formula & symmetry & functional & N(E) within ~0.4 eV of E$_{F}$ [states/eV per atom] \\
\hline
monoclinic Ti$_{5}$Nb$_{5}$Mo$_{2}$ & #12 & r2SCAN+rVV10 & 1.351 \\
AgCu4Al3 & Pmma & WC & 0.233 \\